First-principles data

Within HSE06, orthorhombic La3Cu2Sn2 in Immm is found to have a magnetic moment of 0.13 μB/atom.
The (001) face of orthorhombic Zr2CrN3 in Immm (9.3 Å thick film) was studied in HSE06, where its magnetic moment equals 0.53 μB/atom.